DFT results

Rb₃TbCl₆ (R3); DFT (r2SCAN) (remark: 4f moments left out); net magnetization 0.00 μB/atom
Sr₂CdAs₂ (Cmc2₁); DFT (r2SCAN); net magnetization 0.00 μB/atom
AuF (gold monofluoride) (Cmcm); DFT (r2SCAN); net magnetization 0.00 μB/atom
Cs3PtC2 (P-31m); DFT-PBEsol; net magnetization 0.00 μB/atom